Relaxed structures from a DFT study of these cases:
- N on Si's site with added H near the interface of pseudomorphic Si0.75Ge0.25 on Si(001)
- N on Si's site near the interface of pseudomorphic Si0.75Ge0.25 on Si(001)

They can include metastable forms and reference structures, such as a clean host or a free molecule. Learned potentials proposed many of the starting structures, and made any amorphous part.

A periodic cell (Ge30HNSi209, charge +1, net moment 1 μB), relaxed in r2SCAN:
241
Lattice="12.174 0 0 0 12.174 0 0 0 32.9198" pbc="T T T"
Si 7.902 0.596 0.695
Si 11.551 1.848 0.701
Si 3.026 3.028 0.721
Si 6.668 4.282 0.699
Ge 10.328 5.466 0.724
Si 1.815 6.68 0.716
Si 5.456 7.924 0.714
Ge 9.107 9.132 0.72
Ge 0.615 10.305 0.698
Si 4.253 11.565 0.726
Ge 12.162 0.019 2.099
Si 3.631 1.212 2.099
Ge 7.286 2.437 2.095
Si 10.938 3.621 2.12
Si 2.382 4.845 2.072
Si 6.081 6.104 2.064
Si 9.723 7.303 2.125
Si 1.204 8.475 2.116
Si 4.834 9.737 2.097
Si 8.449 10.975 2.097
Ge 4.226 5.49 3.449
Si 7.886 6.701 3.448
Si 1.833 0.602 3.488
Si 5.448 1.788 3.477
Si 9.135 3.009 3.501
Si 0.576 4.264 3.47
Si 11.551 7.886 3.482
Si 3.015 9.129 3.473
Si 6.647 10.348 3.473
Ge 10.283 11.561 3.509
Si 7.261 8.509 4.802
Si 10.936 9.7 4.838
Si 2.434 10.961 4.842
Si 9.678 1.219 4.928
Ge 1.152 2.425 4.89
Ge 4.831 3.617 4.888
Ge 8.493 4.866 4.866
Si 12.135 6.067 4.861
Si 3.578 7.314 4.85
Si 6.06 12.168 4.862
Si 1.78 6.674 6.222
Ge 5.448 7.871 6.216
Ge 9.099 9.072 6.214
Ge 0.581 10.356 6.231
Si 4.235 11.595 6.219
Si 7.85 0.605 6.274
Si 11.478 1.824 6.314
Si 2.988 3.029 6.285
Si 6.671 4.236 6.277
Si 10.343 5.453 6.263
Si 3.611 1.207 7.626
Si 7.261 2.428 7.648
Si 2.359 4.859 7.607
Si 6.033 6.037 7.636
Si 9.679 7.242 7.621
Si 1.163 8.487 7.588
Ge 4.856 9.768 7.626
Si 12.126 0.009 7.659
Si 10.868 3.656 7.689
Ge 8.48 10.923 7.676
Si 1.799 0.598 8.997
Si 5.437 1.815 8.986
Si 0.558 4.254 9.009
Si 4.191 5.41 8.962
Si 7.867 6.641 8.979
Ge 11.507 7.914 9.003
Ge 2.969 9.126 8.997
Si 10.328 11.573 9.048
Si 9.023 3.069 9.085
Si 6.66 10.269 9.097
Si 1.194 2.423 10.347
Ge 6.089 0.004 10.398
Si 9.677 1.225 10.387
Si 4.787 3.612 10.353
Si 12.115 6.068 10.38
Ge 3.583 7.229 10.379
Si 10.904 9.755 10.424
Si 2.357 10.957 10.387
Si 8.325 4.906 10.469
Ge 7.23 8.371 10.504
Si 2.998 2.977 11.731
Si 7.887 0.726 11.808
Ge 11.549 1.794 11.75
Si 6.381 4.484 11.847
Ge 10.249 5.533 11.76
Si 1.744 6.64 11.765
Si 9.091 9.176 11.809
Si 0.581 10.323 11.773
Ge 4.241 11.447 11.779
Si 5.402 7.476 11.887
N 5.476 5.838 12.676
Si 3.624 1.169 13.132
Si 7.238 2.618 13.134
Si 2.415 4.821 13.092
Si 1.266 8.517 13.118
Ge 10.938 3.678 13.17
Si 9.754 7.394 13.181
Ge 4.941 9.519 13.188
Si 8.504 11.035 13.156
Si 0.002 12.135 13.159
H 6.928 6.422 13.982
Si 4.408 5.504 14.136
Si 1.835 0.564 14.506
Ge 5.477 1.812 14.518
Si 9.08 3.115 14.536
Si 0.646 4.256 14.512
Ge 11.615 7.971 14.529
Si 3.044 9.103 14.545
Si 10.353 11.571 14.517
Si 6.753 10.333 14.553
Si 8.129 6.806 14.737
Si 3.797 7.246 15.748
Si 4.95 3.781 15.76
Ge 9.728 1.252 15.893
Ge 1.259 2.428 15.896
Ge 0.074 6.082 15.924
Si 10.982 9.801 15.929
Si 2.461 10.948 15.89
Si 6.103 12.144 15.906
Si 8.62 4.902 15.983
Si 7.411 8.61 16.002
Si 3.148 3.127 17.198
Si 6.732 4.301 17.239
Si 1.987 6.684 17.215
Si 5.53 7.926 17.23
Si 7.904 0.604 17.289
Si 11.588 1.843 17.297
Si 10.424 5.474 17.342
Si 9.214 9.191 17.347
Si 0.652 10.371 17.27
Si 4.28 11.569 17.258
Si 0.035 0.018 18.642
Si 3.709 1.27 18.577
Si 7.316 2.463 18.614
Si 2.497 4.881 18.626
Si 6.123 6.113 18.619
Si 1.298 8.518 18.582
Si 4.894 9.741 18.613
Si 11.009 3.653 18.682
Si 9.795 7.324 18.661
Si 8.562 10.999 18.683
Si 1.88 0.654 19.963
Si 5.509 1.844 19.988
Si 9.15 3.053 19.994
Si 0.674 4.274 20.005
Si 4.31 5.495 19.996
Si 7.949 6.712 19.994
Si 11.647 7.918 19.98
Si 3.083 9.146 19.988
Si 6.719 10.352 19.993
Si 10.395 11.596 20.023
Si 6.109 0.012 21.349
Si 11.006 9.746 21.348
Si 2.471 10.988 21.332
Si 9.766 1.242 21.373
Si 1.262 2.45 21.363
Si 4.901 3.667 21.359
Si 8.546 4.883 21.357
Si 0.046 6.1 21.36
Si 3.682 7.32 21.355
Si 7.33 8.533 21.359
Si 7.936 0.615 22.718
Si 11.599 1.849 22.722
Si 3.08 3.058 22.727
Si 6.725 4.27 22.723
Si 10.381 5.49 22.711
Si 1.863 6.71 22.726
Si 5.506 7.923 22.722
Si 9.169 9.137 22.708
Si 0.648 10.373 22.709
Si 4.287 11.581 22.715
Si 0.02 0.016 24.079
Si 3.674 1.228 24.085
Si 7.323 2.44 24.083
Si 10.98 3.67 24.085
Si 2.457 4.882 24.088
Si 6.106 6.096 24.084
Si 9.761 7.313 24.077
Si 1.242 8.543 24.077
Si 4.888 9.752 24.078
Si 8.546 10.962 24.076
Si 1.844 0.622 25.444
Si 5.498 1.832 25.447
Si 9.151 3.05 25.442
Si 0.629 4.276 25.448
Si 4.282 5.487 25.448
Si 7.935 6.702 25.442
Si 11.587 7.927 25.439
Si 3.064 9.144 25.444
Si 6.717 10.353 25.439
Si 10.368 11.575 25.442
Si 6.097 0.003 26.806
Si 9.749 1.225 26.808
Si 1.227 2.446 26.809
Si 4.879 3.657 26.808
Si 8.53 4.873 26.806
Si 0.01 6.101 26.808
Si 3.661 7.314 26.805
Si 7.315 8.527 26.803
Si 10.966 9.748 26.805
Si 2.444 10.968 26.806
Si 7.92 0.613 28.168
Si 11.575 1.834 28.172
Si 3.054 3.051 28.171
Si 6.703 4.262 28.171
Si 10.355 5.481 28.167
Si 1.837 6.705 28.169
Si 5.488 7.916 28.164
Si 9.139 9.137 28.168
Si 0.619 10.354 28.167
Si 4.268 11.571 28.17
Si 0.003 0.005 29.53
Si 3.651 1.224 29.535
Si 7.298 2.434 29.535
Si 10.955 3.657 29.538
Si 2.435 4.877 29.531
Si 6.077 6.087 29.53
Si 9.731 7.305 29.527
Si 1.218 8.529 29.533
Si 4.87 9.739 29.525
Si 8.519 10.963 29.533
Si 1.826 0.611 30.898
Si 5.472 1.829 30.905
Si 9.123 3.04 30.895
Si 0.614 4.265 30.895
Si 4.254 5.481 30.903
Si 7.9 6.698 30.888
Si 11.56 7.908 30.883
Si 3.051 9.127 30.894
Si 6.688 10.352 30.892
Si 10.349 11.573 30.889
Si 8.482 4.865 32.244
Si 7.261 8.516 32.247
Si 10.939 9.735 32.227
Si 2.459 10.961 32.248
Si 9.73 1.217 32.265
Si 1.208 2.437 32.262
Si 4.845 3.652 32.271
Si 0.004 6.093 32.254
Si 3.636 7.304 32.273
Si 6.072 12.172 32.266

A periodic cell (Ge30HNSi209, charge -2), relaxed in r2SCAN:
241
Lattice="12.174 0 0 0 12.174 0 0 0 32.9198" pbc="T T T"
Si 7.927 0.577 0.701
Si 11.572 1.837 0.705
Si 3.045 3.013 0.722
Si 6.687 4.266 0.701
Ge 10.348 5.454 0.73
Si 1.833 6.664 0.714
Si 5.477 7.904 0.711
Ge 9.131 9.114 0.721
Ge 0.638 10.29 0.699
Si 4.279 11.544 0.722
Ge 0.025 0.004 2.1
Si 3.672 1.19 2.09
Ge 7.318 2.419 2.098
Si 10.973 3.608 2.126
Si 2.411 4.83 2.07
Si 6.112 6.086 2.065
Si 9.757 7.29 2.136
Si 1.234 8.454 2.116
Si 4.865 9.712 2.093
Si 8.488 10.951 2.103
Ge 4.256 5.467 3.448
Si 7.918 6.681 3.45
Si 1.884 0.577 3.478
Si 5.48 1.764 3.478
Si 9.171 2.99 3.501
Si 0.611 4.253 3.475
Si 11.59 7.868 3.495
Si 3.049 9.096 3.469
Si 6.683 10.315 3.469
Ge 10.329 11.528 3.516
Si 7.306 8.483 4.807
Si 2.475 10.924 4.828
Si 6.096 12.13 4.849
Si 9.729 1.191 4.915
Ge 1.233 2.406 4.87
Ge 4.877 3.595 4.889
Ge 8.541 4.847 4.866
Si 0.013 6.053 4.879
Si 3.622 7.285 4.855
Si 10.998 9.674 4.865
Si 7.895 0.56 6.246
Si 1.838 6.65 6.248
Ge 5.492 7.841 6.223
Ge 9.147 9.042 6.223
Si 4.269 11.545 6.203
Si 11.566 1.778 6.263
Si 3.044 3.019 6.305
Si 6.717 4.215 6.275
Si 10.387 5.436 6.271
Ge 0.661 10.315 6.265
Si 3.649 1.153 7.594
Si 7.319 2.381 7.604
Si 10.999 3.603 7.617
Si 6.093 6.011 7.646
Si 9.725 7.22 7.648
Si 1.263 8.447 7.647
Ge 4.894 9.729 7.633
Si 2.447 4.854 7.654
Ge 8.523 10.894 7.68
Si 0.017 12.163 7.657
Si 5.482 1.743 8.921
Si 9.175 2.951 8.942
Si 1.849 0.594 9.008
Si 0.62 4.24 9.015
Si 4.287 5.405 9.024
Si 7.908 6.603 9.011
Ge 11.569 7.885 9.018
Si 10.391 11.53 9.031
Ge 3.079 9.065 9.098
Si 6.694 10.226 9.094
Si 4.866 3.517 10.293
Si 8.554 4.75 10.275
Si 9.758 1.172 10.364
Si 1.278 2.438 10.376
Si 0.016 6.051 10.403
Si 10.958 9.729 10.423
Si 2.39 10.949 10.399
Ge 6.128 12.139 10.38
Ge 7.26 8.356 10.543
Ge 3.764 7.181 10.572
Si 6.761 4.014 11.544
Ge 11.603 1.798 11.749
Ge 10.29 5.49 11.738
Si 7.977 0.564 11.772
Si 3.082 3.069 11.761
Si 1.794 6.67 11.806
Si 9.138 9.135 11.786
Si 0.6 10.333 11.784
Ge 4.222 11.585 11.774
Si 5.531 7.729 12.197
H 6.352 5.18 12.341
Si 7.378 2.389 13.092
Si 2.623 4.946 13.147
Si 9.51 7.282 13.139
Si 1.169 8.506 13.142
Si 3.627 1.26 13.154
Ge 11.025 3.685 13.177
Ge 4.834 9.747 13.235
Si 8.521 10.937 13.161
Si 0.01 12.139 13.167
N 5.89 6.68 13.649
Si 4.511 5.782 14.446
Si 7.53 6.794 14.449
Si 1.827 0.611 14.514
Ge 5.502 1.896 14.505
Si 9.11 3.12 14.505
Si 0.756 4.322 14.504
Ge 11.425 7.927 14.5
Si 10.337 11.581 14.514
Si 2.946 9.15 14.578
Si 6.698 10.421 14.576
Si 4.936 3.834 15.812
Si 8.39 4.966 15.794
Si 6.075 0.055 15.932
Ge 9.709 1.267 15.895
Ge 1.24 2.466 15.903
Ge 0 6.096 15.909
Si 3.631 7.372 15.936
Si 7.272 8.597 15.934
Si 10.916 9.792 15.916
Si 2.404 10.995 15.916
Si 3.113 3.157 17.214
Si 10.25 5.518 17.206
Si 7.879 0.644 17.305
Si 11.552 1.877 17.291
Si 6.696 4.31 17.278
Si 1.83 6.741 17.302
Si 5.453 7.991 17.297
Si 9.111 9.172 17.283
Si 0.579 10.394 17.271
Si 4.241 11.609 17.268
Si 12.156 0.045 18.638
Si 3.667 1.299 18.593
Si 7.292 2.482 18.645
Si 10.901 3.711 18.606
Si 2.435 4.909 18.636
Si 6.074 6.141 18.632
Si 9.722 7.334 18.619
Si 1.208 8.574 18.638
Si 4.85 9.803 18.659
Si 8.502 10.992 18.652
Si 1.83 0.672 19.964
Si 5.471 1.867 20
Si 9.117 3.079 20.005
Si 0.58 4.304 19.966
Si 4.256 5.52 20.001
Si 7.902 6.735 19.997
Si 11.553 7.941 19.985
Si 3.027 9.18 20.009
Si 6.683 10.388 20.017
Si 10.336 11.601 20.004
Si 1.194 2.478 21.339
Si 2.427 11.017 21.35
Si 6.077 0.042 21.368
Si 9.727 1.25 21.364
Si 4.859 3.69 21.362
Si 8.51 4.905 21.361
Si 12.166 6.119 21.35
Si 3.642 7.344 21.363
Si 7.295 8.554 21.366
Si 10.946 9.766 21.354
Si 7.906 0.639 22.728
Si 11.559 1.854 22.718
Si 3.025 3.077 22.71
Si 6.688 4.288 22.724
Si 10.343 5.506 22.717
Si 1.817 6.724 22.718
Si 5.47 7.941 22.726
Si 9.125 9.157 22.724
Si 0.603 10.384 22.71
Si 4.252 11.6 22.724
Si 12.165 0.026 24.081
Si 3.638 1.25 24.079
Si 7.297 2.461 24.088
Si 10.95 3.677 24.082
Si 2.425 4.895 24.081
Si 6.08 6.111 24.087
Si 9.735 7.327 24.084
Si 1.212 8.553 24.076
Si 4.861 9.767 24.083
Si 8.516 10.981 24.086
Si 1.819 0.628 25.445
Si 5.47 1.845 25.444
Si 9.128 3.06 25.448
Si 0.604 4.279 25.446
Si 4.255 5.493 25.444
Si 7.912 6.711 25.447
Si 11.564 7.934 25.444
Si 3.039 9.149 25.443
Si 6.691 10.364 25.446
Si 10.344 11.584 25.448
Si 6.08 0.014 26.806
Si 9.736 1.232 26.812
Si 1.213 2.451 26.809
Si 4.865 3.665 26.808
Si 8.517 4.88 26.81
Si 12.171 6.103 26.808
Si 3.648 7.318 26.804
Si 7.303 8.534 26.807
Si 10.954 9.754 26.808
Si 2.431 10.973 26.806
Si 7.909 0.615 28.169
Si 11.566 1.835 28.174
Si 3.044 3.049 28.171
Si 6.693 4.262 28.172
Si 10.347 5.481 28.169
Si 1.828 6.703 28.169
Si 5.478 7.914 28.165
Si 9.131 9.138 28.171
Si 0.61 10.355 28.169
Si 4.258 11.571 28.172
Si 0.005 0.004 29.533
Si 3.653 1.222 29.537
Si 7.3 2.433 29.538
Si 10.956 3.655 29.541
Si 2.436 4.874 29.532
Si 6.079 6.085 29.532
Si 9.734 7.303 29.529
Si 1.22 8.526 29.533
Si 4.872 9.737 29.525
Si 8.521 10.962 29.535
Si 1.832 0.603 30.9
Si 5.479 1.819 30.909
Si 9.128 3.034 30.9
Si 0.618 4.256 30.898
Si 4.26 5.471 30.904
Si 7.907 6.689 30.889
Si 11.566 7.9 30.885
Si 3.056 9.118 30.893
Si 6.696 10.342 30.893
Si 10.355 11.568 30.892
Si 8.498 4.856 32.248
Si 7.281 8.504 32.248
Si 10.958 9.725 32.226
Si 2.478 10.95 32.247
Si 9.748 1.209 32.269
Si 1.224 2.427 32.263
Si 4.861 3.642 32.273
Si 0.019 6.083 32.254
Si 3.652 7.293 32.272
Si 6.095 12.159 32.267

A periodic cell (Ge30HNSi209, charge -2), relaxed in r2SCAN:
241
Lattice="12.174 0 0 0 12.174 0 0 0 32.9198" pbc="T T T"
Si 7.905 0.604 0.694
Si 11.553 1.858 0.701
Si 3.029 3.036 0.72
Si 6.67 4.291 0.697
Ge 10.33 5.475 0.725
Si 1.817 6.688 0.717
Si 5.46 7.933 0.714
Ge 9.109 9.141 0.72
Ge 0.617 10.312 0.698
Si 4.258 11.573 0.723
Ge 12.167 0.025 2.098
Si 3.638 1.217 2.096
Ge 7.291 2.443 2.094
Si 10.943 3.627 2.12
Si 2.386 4.85 2.071
Si 6.086 6.11 2.062
Si 9.726 7.31 2.126
Si 1.208 8.48 2.117
Si 4.838 9.744 2.097
Si 8.453 10.982 2.098
Ge 4.228 5.5 3.447
Si 7.887 6.71 3.447
Si 1.839 0.611 3.483
Si 5.449 1.798 3.475
Si 9.137 3.019 3.5
Si 0.577 4.274 3.468
Si 11.552 7.895 3.483
Si 3.017 9.139 3.474
Si 6.65 10.357 3.474
Ge 10.284 11.572 3.51
Si 3.583 7.32 4.849
Si 7.266 8.515 4.8
Si 10.941 9.708 4.838
Si 2.44 10.969 4.84
Si 6.064 0.003 4.86
Si 9.683 1.228 4.928
Ge 1.16 2.43 4.885
Ge 4.836 3.624 4.886
Ge 8.497 4.873 4.866
Si 12.139 6.073 4.86
Si 1.782 6.683 6.219
Ge 5.452 7.881 6.217
Ge 9.102 9.08 6.214
Ge 0.585 10.367 6.23
Si 4.238 11.607 6.218
Si 7.854 0.616 6.273
Si 11.484 1.835 6.31
Si 2.99 3.039 6.283
Si 6.671 4.247 6.278
Si 10.345 5.463 6.264
Si 3.616 1.218 7.624
Si 7.267 2.437 7.648
Si 2.365 4.867 7.605
Si 6.039 6.045 7.638
Si 9.684 7.248 7.622
Si 1.17 8.493 7.585
Ge 4.862 9.778 7.626
Si 12.131 0.019 7.658
Si 10.878 3.662 7.684
Ge 8.485 10.931 7.675
Si 1.801 0.611 8.995
Si 5.44 1.828 8.987
Si 0.562 4.266 9.005
Si 4.193 5.421 8.961
Si 7.871 6.652 8.981
Ge 11.511 7.925 9.001
Ge 2.971 9.137 8.995
Si 10.331 11.585 9.047
Si 9.031 3.079 9.079
Si 6.664 10.281 9.099
Si 1.2 2.434 10.344
Ge 6.096 0.015 10.398
Si 9.682 1.235 10.385
Si 4.795 3.623 10.354
Si 12.123 6.076 10.378
Ge 3.59 7.237 10.379
Si 10.911 9.765 10.422
Si 2.363 10.967 10.383
Si 8.332 4.91 10.465
Ge 7.235 8.38 10.507
Ge 11.553 1.806 11.749
Si 3.002 2.989 11.73
Si 7.89 0.739 11.809
Si 6.39 4.497 11.842
Ge 10.254 5.544 11.756
Si 1.748 6.649 11.767
Si 9.097 9.188 11.807
Si 0.587 10.335 11.772
Ge 4.243 11.458 11.78
Si 5.406 7.486 11.888
N 5.485 5.849 12.679
Si 3.63 1.179 13.132
Si 7.246 2.63 13.132
Si 2.424 4.829 13.093
Si 1.277 8.526 13.116
Ge 10.944 3.688 13.169
Si 9.767 7.404 13.176
Ge 4.951 9.525 13.187
Si 8.513 11.045 13.155
Si 0.01 12.144 13.156
H 6.944 6.443 13.966
Si 4.411 5.52 14.139
Si 1.84 0.573 14.505
Ge 5.482 1.824 14.517
Si 9.083 3.127 14.536
Si 0.653 4.265 14.509
Ge 11.624 7.984 14.527
Si 3.053 9.113 14.546
Si 10.36 11.581 14.516
Si 6.76 10.345 14.551
Si 8.141 6.821 14.732
Si 4.955 3.792 15.759
Si 3.799 7.253 15.751
Ge 9.736 1.261 15.892
Ge 1.266 2.435 15.895
Ge 0.085 6.091 15.922
Si 10.991 9.81 15.929
Si 2.468 10.955 15.889
Si 6.111 12.154 15.905
Si 8.626 4.914 15.979
Si 7.417 8.62 16.001
Si 3.154 3.137 17.195
Si 6.738 4.311 17.237
Si 1.99 6.7 17.221
Si 5.535 7.935 17.228
Si 7.91 0.615 17.289
Si 11.593 1.853 17.298
Si 10.43 5.487 17.339
Si 9.22 9.202 17.346
Si 0.657 10.382 17.272
Si 4.286 11.578 17.256
Si 0.042 0.025 18.641
Si 3.716 1.278 18.576
Si 7.325 2.471 18.612
Si 2.505 4.89 18.623
Si 6.131 6.121 18.617
Si 1.301 8.527 18.587
Si 4.902 9.748 18.609
Si 11.015 3.662 18.678
Si 9.803 7.332 18.659
Si 8.57 11.008 18.681
Si 1.885 0.665 19.963
Si 5.516 1.853 19.986
Si 9.156 3.063 19.994
Si 0.679 4.285 20.002
Si 4.316 5.506 19.994
Si 7.955 6.722 19.993
Si 11.649 7.932 19.983
Si 3.088 9.156 19.986
Si 6.725 10.36 19.991
Si 10.401 11.605 20.023
Si 6.116 0.019 21.347
Si 2.477 10.996 21.331
Si 9.773 1.25 21.373
Si 1.267 2.459 21.361
Si 4.908 3.675 21.357
Si 8.553 4.891 21.356
Si 0.052 6.109 21.358
Si 3.69 7.328 21.353
Si 7.337 8.54 21.359
Si 11.009 9.755 21.351
Si 7.941 0.624 22.717
Si 11.604 1.859 22.722
Si 3.085 3.068 22.725
Si 6.73 4.279 22.722
Si 10.386 5.5 22.71
Si 1.868 6.72 22.723
Si 5.511 7.932 22.72
Si 9.172 9.148 22.711
Si 0.654 10.383 22.708
Si 4.292 11.59 22.713
Si 0.026 0.023 24.077
Si 3.68 1.235 24.082
Si 7.329 2.447 24.081
Si 10.986 3.677 24.084
Si 2.464 4.89 24.086
Si 6.112 6.103 24.083
Si 9.767 7.32 24.076
Si 1.249 8.549 24.075
Si 4.894 9.759 24.076
Si 8.55 10.97 24.077
Si 1.849 0.63 25.443
Si 5.503 1.841 25.446
Si 9.155 3.059 25.441
Si 0.635 4.285 25.448
Si 4.286 5.495 25.448
Si 7.94 6.71 25.441
Si 11.592 7.935 25.437
Si 3.069 9.152 25.443
Si 6.72 10.363 25.44
Si 10.372 11.585 25.44
Si 6.101 0.01 26.806
Si 9.755 1.231 26.806
Si 1.233 2.453 26.808
Si 4.885 3.663 26.807
Si 8.535 4.879 26.805
Si 0.015 6.107 26.806
Si 3.667 7.321 26.804
Si 7.321 8.533 26.803
Si 10.972 9.755 26.803
Si 2.449 10.974 26.805
Si 7.924 0.621 28.167
Si 11.579 1.843 28.17
Si 3.058 3.059 28.17
Si 6.706 4.271 28.17
Si 10.359 5.489 28.165
Si 1.84 6.714 28.168
Si 5.492 7.924 28.164
Si 9.143 9.146 28.166
Si 0.622 10.363 28.166
Si 4.271 11.58 28.17
Si 0.007 0.012 29.529
Si 3.655 1.23 29.535
Si 7.303 2.44 29.533
Si 10.96 3.663 29.537
Si 2.44 4.884 29.53
Si 6.082 6.093 29.53
Si 9.736 7.31 29.525
Si 1.223 8.536 29.533
Si 4.874 9.745 29.525
Si 8.524 10.968 29.532
Si 1.829 0.619 30.898
Si 5.476 1.837 30.904
Si 9.126 3.049 30.895
Si 0.617 4.273 30.895
Si 4.258 5.489 30.904
Si 7.904 6.706 30.887
Si 11.562 7.915 30.882
Si 3.053 9.136 30.894
Si 6.692 10.36 30.89
Si 10.352 11.582 30.889
Si 8.486 4.871 32.242
Si 7.266 8.522 32.245
Si 10.944 9.74 32.224
Si 2.464 10.967 32.247
Si 6.077 0.003 32.263
Si 9.735 1.223 32.264
Si 1.212 2.443 32.262
Si 4.849 3.657 32.27
Si 0.009 6.099 32.253
Si 3.64 7.31 32.273
